Computed values

formula, space group, system, theory, remark, result
free pair of neutral germanium and bromine atoms, -, "lowest electronic state found, relative to the separated-atom limit", scalar-relativistic MP2, not checked against measurements, interatomic potential at 1.1 Å 80.31 eV; interatomic potential at 1.2 Å 52.04 eV; interatomic potential at 1.3 Å 33.21 eV; interatomic potential at 1.4 Å 20.50 eV; interatomic potential at 1.5 Å 11.92 eV; interatomic potential at 1.6 Å 6.165 eV
the reaction MoO2(acac)2(g) + 15/16 (CH3)3CNH2(g) → Mo(s) + 19/8 CH3CCC(CH3)O(g) + 15/16 CH3CN(g) + 29/8 H2O(g), -, acac: acetylacetonate, r2SCAN+rVV10//rev-vdW-DF2, "this method missed its lab check, putting depositions too far uphill", reaction energy (electronic) 8.79 eV; ΔG at 200 °C with each gas at 1 bar 4.10 eV; ΔG at 300 °C with each gas at 1 bar 3.20 eV; ΔG at 400 °C with each gas at 1 bar 2.31 eV
"TiO2 (anatase, 8 f.u.) with Ti partially replaced by 2 Sc and 2 Sb", -, "most favorable arrangement found, P2221 symmetry, no external stress", r2SCAN+rVV10, not checked against measurements, theoretical energy band gap 3.6 eV
OH-terminated amorphous Al2O3 (7.2 OH nm⁻²), -, "reaction [C5H7O2]* + HfCl4 → Cl* + [C5H7O2]HfCl3* at a full inhibitor layer of acetylacetone (enol) (bound by Hacac + OH* → C5H7O2* + H2O; 3.6 per nm²), 10 Pa gas pressure, 1.11 nm² cell", transition-state theory on optB88-vdW//r2SCAN+rVV10, "not checked against measurements; a product has no bond to the surface, and might desorb; an unconfirmed saddle; one patch of a glass that a learned potential made; the slab has a lower form; with estimated vibrations", "log10 of the net rate per site in s⁻¹ at 150 °C, for this reaction in the absence of competing ones -3.7; log10 of the net rate per site in s⁻¹ at 250 °C, for this reaction in the absence of competing ones -0.5; log10 of the net rate per site in s⁻¹ at 350 °C, for this reaction in the absence of competing ones 1.3"
m-HfO2, -, "C_O-F_i, charge 0, spin 1/2, on the O site with 3 Hf at a mean 2.08 Å, about C1 symmetry, nucleus: Hf with 7 O at 2.04 to 2.22 Å, 3.29 Å from the atom with the most spin", PBEsol on HSE06 geometries, "a lower, rearranged state exists; the isotropic part lacks core polarization", isotropic hyperfine coupling constant of ¹⁷⁷Hf 37.2 MHz; ¹⁷⁷Hf anisotropic hyperfine parameter b (A∥ = a + 2b) 2.19 MHz
TiBr4 adsorbed on H-terminated Si(100)-(2×1) with one H per dimer atom, -, molecularly adsorbed at 0.85 per nm², r2SCAN+rVV10, -, "adsorbate charge state from Bader charge analysis (net charge, electron gain negative) -0.01 e; shift in the local vacuum level above the surface upon adsorption 0.03 eV"
ordered Hf0.5Zr0.5O2, "P2_1, monoclinic", "Al_Zr defect, ordered alloy", r2SCAN, -, minimum Al–O interatomic distance in charge state +1 1.84 Å; aluminum displacement from the lattice site in the +1 charge state 0.45 Å
CH2OH* → CHOH* + H* on Ir(111), -, -, rev-vdW-DF2, this method missed its lab check, "ETS − EIS, with the adsorbed reactant as initial state 0.43 eV"